| compound | space group | system | theory | remark | transition level above valence band (-3/-4) [eV] |
|---|---|---|---|---|---|
| hafnium(IV) oxide (HfO2) | Pca2_1 | Ta-Zr pair (Ta_Hf–Zr_Hf) | PBE0 | some electrons of Ta_Hf–Zr_Hf(-4) may be the host's own | 5.88 |